Calculated properties

short-circuited Ir/o-Hf0.5Zr0.5O2/Ir heterostructure (polar Pca2_1 phase, all layers (111)-oriented), 6 cation planes thick, ordered alloy, fcc Ir strained to fit the film, abrupt single-domain model, polarization counted from cubic fluorite, polarized from bottom to top, with one O vacancy just under cation plane 6 from the bottom (by its place in the cubic fluorite), on a site that is fourfold in the bulk, one per 45 Å², neutral cell
functional: LDA on r²SCAN+rVV10 geometries
remark: not checked against measurements
uncorrected E_vac relative to O2 at 0 K: 5.44 eV

ScAl in Pm-3m, vacancy-assisted cadmium migration, on Sc's site, paired with a vacancy of Sc
functional: r²SCAN
net atomic charge of Cd from Bader analysis, lowest-energy state: -0.50 e
Cd magnetic moment in the lowest-energy configuration: 0 μB
ground-state relaxation volume: -10.6 Å3
shortest Cd–Al interatomic distance in the most stable configuration: 2.94 Å
shortest Cd–Sc interatomic distance in the most stable configuration: 3.20 Å

the aqueous equilibrium [Mg(SO4)(H2O)5] ⇌ [Mg(SO4)(OH)(H2O)4]⁻ + H⁺, ligand, in any protonation state: sulfate
functional: r²SCAN-D4/SMD//B3LYP-D4 with 12 explicit outer waters
remark: the same calculation in ωB97M-V/SMD missed its lab check; the method's mean absolute error on like measurements is 2.6 log units
negative base-10 logarithm of the acid dissociation constant at 25 °C: 8.5

silicon, substitutional platinum impurity adjacent to the hydrogen interstitial (Pt(Si)–H(i)), in its lowest form at each charge
functional: DD-r²SCAN
(1+/0) CTL above the VBM: 0.31 eV
pressure coefficient of the (+1/0) transition level relative to the valence band maximum: 1 meV/GPa
pressure derivative of the (+1/0) level depth below the conduction-band minimum: -18 meV/GPa

gaseous (CF3CO)2O, name: trifluoroacetic anhydride
functional: binary-encounter-Bethe (BEB) theory on G0W0 levels//ωB97X-D3(BJ)
remark: this method missed its lab check
maximum total ionisation cross section by electron impact: 16.4 Å²

tantalum nitride in P-62m, diffusion of interstitial iridium
functional: RPBE on r²SCAN geometries
remark: not checked against measurements
migration barrier E_m (∥ [001]): 2.95 eV
upper-bound activation energy for migration in three dimensions: 3.58 eV

α-aluminum oxide in R-3c, substitutional palladium on the aluminum site (Pd(Al)), charge 0, spin 1/2, about C1 symmetry, nucleus: O with 3 Al at 1.80 to 1.92 Å and 1 Pd at 2.10 Å, 2.1 Å from the atom with the most spin
functional: HSE
smallest-magnitude principal value of the ¹⁷O hyperfine tensor: -57.1 MHz
intermediate-magnitude principal value of the ¹⁷O hyperfine tensor: -57.3 MHz
principal component of A(¹⁷O) with the largest absolute value: -129 MHz
A_iso^core(¹⁷O): 19.0 MHz

alpha-cristobalite SiO2 (101) surface carrying 4.9 × 10¹⁴ NH2/cm², band of the Si-N stretch of NH bonded to Hf and Si (one mode per cell) at the reacting site after the step N-H* + Hf(NEtMe)4 → N-Hf(NEtMe)3* + HNEtMe, 1.6 nm² cell
functional: r²SCAN+rVV10
remark: such values missed their lab check in r2SCAN+rVV10; one of several forms of this termination; the product may have lower forms
harm. freq.: 938 cm-1

free-standing (-111) slab of monoclinic (P21/c) HfO2 with 6 cation layers, bare, doped with 2 Gd for Hf and 1 O vacancy per 44 Å² cell, dopants in the second cation layer
functional: r²SCAN on r²SCAN+rVV10 geometries
remark: not checked against measurements; includes a move of the O vacancy to the surface
energy of solution of bixbyite Gd2O3 with formation of monoclinic HfO2: 0.347 eV per Gd
change in vacuum-level discontinuity on dopant incorporation (surface near the dopants minus remote surface): -0.33 eV

gaseous Te(SH)2, name: bis(sulfanyl)tellurium
functional: binary-encounter-Bethe (BEB) theory on G0W0 levels//ωB97X-D3(BJ)
remark: not checked against measurements
total electron-impact ionization cross section Q_ion(70 eV): 14.1 Å²
total electron-impact ionization cross section Q_ion(100 eV): 12.9 Å²
total electron-impact ionization cross section Q_ion(200 eV): 9.39 Å²
total electron-impact ionization cross section Q_ion(500 eV): 5.14 Å²
total electron-impact ionization cross section Q_ion(1000 eV): 3.03 Å²

a-GaZnO (Ga:Zn = 1:1), Zn atom (bonded to 4 O; 2.44 Å from the defect) at interstitial H (charge -1; as a hydroxyl; nearest metals Zn at 2.4 Å, Zn at 2.4 Å, Zn at 2.5 Å, Zn at 2.6 Å and Ga at 2.7 Å)
functional: HSE06 on r²SCAN geometries
remark: such values missed their lab check; a learned potential made the glass; metals trap two of the electrons; includes a lasting rearrangement of the glass
⁶⁷Zn NQCC (C_Q): -17.4 MHz

HfZrO4 in Pc, Mg on Hf's site next to Ta on Hf's site, an ordered alloy, in its lowest form at each charge
functional: DD-r²SCAN
remark: its two charges lie on unlike sites or axes; not checked against measurements
(1-/2-) CTL above the VBM: 5.35 eV
pressure coefficient of the (-1/-2) transition level relative to the valence band maximum: 19 meV/GPa
pressure derivative of the (-1/-2) level depth below the conduction-band minimum: -5 meV/GPa

CH3OH on Mo(321) with 10.8 preadsorbed F atoms per nm², 1.11 nm² cell
functional: rev-vdW-DF2
net charge of the adsorbed species by Bader analysis: 0.11 e
change in surface work function after adsorption: -0.74 eV
maximum harmonic vibrational wavenumber of the adsorbate: 3103 cm-1

a Si vacancy near the interface of Si4O5N2 on Si(001), 3.4 Å into the Si from interface 1, at a site bonded to 4 Si, Fermi level at the VBM of Si, against Si
functional: HSE
remark: one site in one model; a nearby site is lower; a lower state of another sort isn't counted; not converged with the cell's size; not checked against measurements
defect formation energy E_f for q = -2: 6.19 eV

ordered Ga0.25Al0.75P in P-43m, substitutional barium on the gallium site (Ba(Ga)), an ordered alloy
functional: r²SCAN
remark: the spin is unsure
number of singly occupied orbitals in the 0 charge state: 1
number of singly occupied orbitals in the -1 charge state: 0.0
Ba local moment for q = 0 (PAW sphere): 0.04 μB

a-HfO2 (6.7 F/nm²), C atom (in CHO2; bonded to H and 2 O) of reacted HCOOH (split into CHO2 (on Hf) and H (on O)), coverage 0.84 per nm²
functional: r²SCAN+rVV10
remark: one small patch, and a learned potential made the glass; the surface is metastable, as it has a lower form; other products may be lower
d(C–H): 1.10 Å
minimum C–O bond length: 1.25 Å
d_max(C–O): 1.27 Å
z − z(top heavy atom of the adsorbate-free surface): -1.3 Å

(0001) face of beta-Si3N4 bearing 6.0 fluorine atoms and 6.0 NH per square nanometer, reaction Si* + F* + H(Me2amd)(g) → Si(Me2amd)* + HF(g) (Me2amd = N,N'-dimethylacetamidinate) at a top Si atom (originally bonded to 3 N and 1 F), 1.50 nm² cell
functional: rev-vdW-DF2//r²SCAN+rVV10
remark: not checked against measurements
ligand uptake energy (negative = exothermic): 1.00 eV

W substituting for Cu at the coincidence interface of Al-terminated θ-CuAl2(001) with O-terminated α-quartz SiO2(0001), one solute atom per 1.08 nm², matched at 3:5 surface cells, rotated by 15°, SiO2 strained by 3.5% and -0.4%
functional: r²SCAN
remark: not checked against measurements; an idealized interface, with no sites tried inside the SiO2; the partner has distorted; the conductor would break within itself first; the fracture surfaces are metastable; the bare oxygen-rich face may have a lower form
free-surface segregation energy from a substitutional site in bulk CuAl2 (negative if bound), solute on the CuAl2 fracture surface: -0.46 eV

N2 on Ge(100)-(2×1) bearing an OH–H pair on every dimer in the same-side (non-alternating) arrangement along the row, coverage 0.78 per nm², intact
functional: RPBE-D3//r²SCAN+rVV10
remark: not checked against measurements
ΔE_ads (negative means binding): -0.14 eV

reaction 1/2 [RhCl(CO)2]2(g) + 1/6 SiH4(g) → Rh(s) + 1/6 SiCl2(g) + 2 CO(g) + 2/3 HCl(g)
functional: RPBE//rev-vdW-DF2
remark: this method missed its lab check, putting depositions too far uphill
E_elec(products) − E_elec(reactants): 1.69 eV
reaction free energy ΔG(T = 200 °C, p_i = 1 bar for each gas): 0.11 eV
reaction free energy ΔG(T = 300 °C, p_i = 1 bar for each gas): -0.19 eV
reaction free energy ΔG(T = 400 °C, p_i = 1 bar for each gas): -0.48 eV

the gas-phase dissociative electron attachment e⁻ + CoCp(CO)(NMe3) → CoCp(NMe3)⁻ (as loosely held pieces) + CO
functional: PBE0-D3(BJ)//ωB97X-D3(BJ)
remark: not checked against measurements; a ground state's spin is unsure
thermodynamic energy threshold E_thr at 0 K: 1.77 eV

Al3Sc in Pm-3m, randomly placed Zn atoms on Al sites, 12.0 per 100 lattice sites, or 16% of the Al sites, atoms at rest, averaged over directions
functional: LDA + Kubo-Greenwood on PBEsol geometries
ρ_res: 12.0 micro-ohm cm
specific residual resistivity of the defects ρ_0/c: 1.0 μΩ cm per % of sites

ordered Ga0.75Al0.25P in P-43m, substitutional iridium on the aluminum site (Ir(Al)), an ordered alloy
functional: DD-RSH-CAM
remark: a lower state may be missing; a charge may not be stable
PL band width W(300 K) for electron capture by the +1 state: 0.27 eV

Br at the coincidence interface of Cu(111) with Ru(0001), one solute atom per 0.72 nm², matched at 13:12 surface cells, rotated by 16.1°, Ru strained by -2.7% and -2.7%
functional: RPBE
remark: the same calculation in r2SCAN missed its lab check; an idealized interface, with no sites tried inside the Ru; the conductor would break within itself first
ΔW_sep per solute atom (Rice-Wang), solute on the Cu fracture surface, negative for embrittlement: -3.30 eV

amorphous indium gallium zinc oxide with an atomic ratio of In:Ga:Zn = 1:1:2, Zn atom (bonded to 4 O; 2.96 Å from the defect) at an O vacancy with one H 4.3 Å away (charge -1; as H on metal; the missing O was bonded to 2 In and 2 Zn; the metals nearest to the vacant site are In at 1.7 Å, Zn at 1.9 Å, Zn at 2.0 Å, Zn at 2.6 Å and Zn at 3.3 Å)
functional: r²SCAN
remark: not checked against measurements; a learned potential made the glass; it may ionize in a larger cell; metals trap two of the electrons, and in HSE06 such forms are almost never as stable as charge +1; includes a lasting rearrangement of the glass; without the cell's charged background, about 0.2 eV higher per unit of positive charge; with the core hole its sign may differ
initial-state contribution to the Zn 1s binding energy shift from the average over Zn atoms in the defect-free film: -0.20 eV
initial-state ΔBE(Zn 1s) vs. the same atom without the defect: 0.40 eV

splitting of surface-bound HCOOH into surface-bound CHOH and one oxygen adatom on iridium (211) precovered with methylcyclopentadienyl at an areal density of 1.6 nm⁻², 1.82 nm² cell
functional: optB88-vdW//rev-vdW-DF2
remark: the same calculation in rev-vdW-DF2 missed its lab check on clean surfaces' barriers; the clean surface's cell may differ in width
transition-state destabilisation relative to the clean surface, both energies referenced to the gas (positive = less stable): -0.08 eV

amorphous In-Ga-Zn oxide (In:Ga:Zn = 5:1:6), O atom (bonded to 1 In, 1 Ga and 2 Zn at 1.86 to 2.25 Å), defect-free, quenched sample 7
functional: r²SCAN with semicore states
remark: such values missed their lab check; a learned potential made the glass; the sign means little, as η is near 1
nuclear quadrupole coupling constant C_Q of ¹⁷O: 3.77 MHz

Si-O bond-breaking step in wet etching of low-k SiCOH (modeled by the Si(CH3)(OH)2-OSiH3 cluster) by HF in water, 1 further explicit water, etchant at 1 mol/L, associative path
functional: PBE0-D3(BJ)/SMD//B3LYP-D4
remark: this method missed its lab check
overall free-energy barrier ΔG‡ (25 °C, largest climb from the reactants or any earlier minimum): 88.9 kJ mol⁻¹
log10 of the Eyring rate constant per bond (s⁻¹) at 25 °C and 1 M etchant: -2.8

bare InP(110), band of the In-N stretch of N bonded to two C and In (mixed with the skeletal bend at N bonded to two C and In; one mode per cell) at the reacting site after the step SiMe3(NMe2) → SiMe3* + NMe2*, 1.5 nm² cell
functional: GGA-PBEsol
remark: not checked against measurements; the product may have lower forms; rough, from few k-points
IR band intensity per simulation cell (sum over both field directions parallel to the surface): 10 km/mol

product complex of the gas-phase ligand exchange Ta((CH3)3CN)(N(CH3)2)3 + Al(CH3)2Cl → Ta((CH3)3CN)(N(CH3)2)2Cl + Al(N(CH3)2)(CH3)2, singlet
functional: ωB97X-D3(BJ)
d(Al–N) for the bond formed by the reaction: 1.94 Å
Mayer bond order of the new Al–N bond made by the reaction: 0.61

amorphous In-Ga-Zn oxide (In:Ga:Zn = 2:3:1), O atom (bonded to 1 In and 2 Ga at 1.83 to 2.16 Å), defect-free, quenched sample 7
functional: LAK on r²SCAN geometries
remark: such values missed their lab check; a learned potential made the glass
nuclear quadrupole coupling constant C_Q of ¹⁷O: 5.28 MHz

H interstitial in amorphous In-Ga-Zn-O (In:Ga:Zn = 1:4:1), 174-atom sample no. 5
functional: HSE06 (relaxed in HSE06) + transition-state theory with r²SCAN prefactors
remark: a learned potential made the glass; the activation energy is too high, to judge by measurements
log₁₀(D₀ / cm² s⁻¹) for charge state +1, 100–400 °C: -0.9